Simulation summary

Ta2NbGe3 in P-3m1; DFT (PBEsol); bulk modulus 162 GPa